Computed values

Crystal  Space group  Case  Method  Result
BCoNi  Fdd2  iron-for-cobalt substitution, 1 in 8  r2SCAN+rVV10  D(E) averaged from about 0.4 eV below to about 0.4 eV above E_F 0.677 states/eV per atom; spin polarisation of the electronic states near the Fermi level -33.43 %; total spin moment per cell 6.155 μ_B; largest local spin magnetic moment μ_spin 2.356 μ_B
Al5Co2Ni2Ru  Amm2  -  r2SCAN meta-GGA  D(E) averaged from about 0.4 eV below to about 0.4 eV above E_F 0.347 states/eV per atom; spin polarisation of the electronic states near the Fermi level 16.70 %; largest local spin magnetic moment μ_spin 0.880 μ_B
AgCu3Zn4  P4/mmm  -  DFT (PBEsol)  D(E) averaged from about 0.4 eV below to about 0.4 eV above E_F 0.254 states/eV per atom
1T-S2Ta  P-3m1  ruthenium-for-tantalum substitution, 11.1% Ru  rVV10  D(E) averaged from about 0.4 eV below to about 0.4 eV above E_F 0.415 states/eV per atom
Mo3N2  R-3m  carbon-for-nitrogen substitution, 1 in 14  DFT-LDA  D(E) averaged from about 0.4 eV below to about 0.4 eV above E_F 0.522 states/eV per atom
Au3CoNi2Sn6  C2/m  -  DFT-LDA  D(E) averaged from about 0.4 eV below to about 0.4 eV above E_F 0.497 states/eV per atom
AsPt5Zn  P4/mmm  -  HSE06 hybrid DFT  D(E) averaged from about 0.4 eV below to about 0.4 eV above E_F 0.333 states/eV per atom
ordered Hf0.5Ti0.5Te2  Imma  niobium-for-hafnium substitution, 1 in 4  vdW-DF3-opt2  D(E) averaged from about 0.4 eV below to about 0.4 eV above E_F 0.524 states/eV per atom